Simulation summary

Formula & Space group & Theory & Result \\
\hline
Ca2CoO4 & P21/c & DFT-HSE06 & maximum on-site magnetic moment 3.03 μB; volume magnetization μ$_{0M}$ 0.00 T; lowest energy among non-FM spin configurations, referenced to FM -5 meV per magnetic atom \\
HgSiI$_2$F$_6$(1-10) surface & P-1, no. 2 & DFT-r2SCAN & VBM depth below vacuum 7.75 eV \\